First-principles data

| Formula | System | Functional | Remark | O 1s binding energy (referenced to the vacuum level of the adsorbate-free surface, calibrated to one measured line) [eV] | Oxygen 1s core-electron binding energy shift (ΔCEBE) from the same level in the substrate [eV] |
|---|---|---|---|---|---|
| clean amorphous InGaZnO4 surface | surface O atom (bonded to Ga, and to Si of the adsorbate; 0.5 Å below the adsorbate-free surface's top heavy atom) beside reacted Si2Cl6 (split into Cl5Si2 (on O and Zn) and Cl (on Ga)), at a coverage of 0.86/nm² | PBEsol ΔSCF on r2SCAN+rVV10 geometries | its lab check passed, but had no case like this; one small patch, and a learned potential made the glass; other products may be lower | 537.11 | 1.03 |